DFT results

At the r2SCAN+rVV10 level, Hf<sub>0.5</sub>Zr<sub>0.5</sub>O<sub>2</sub> with the monoclinic P21/c structure and dual cation substitution by Ge (3.12%) and Ce (3.12%) (zero pressure, one Hf<sub>15</sub>Zr<sub>15</sub>GeCeO<sub>64</sub> SQS) shows a mean net Bader charge of Ge of 2.51 e, a mean net Bader charge of Hf of 2.72 e, a mean net Bader charge of Zr of 2.68 e, a mean net Bader charge of Ce of 2.41 e and a mean net Bader charge of O of -1.34 e.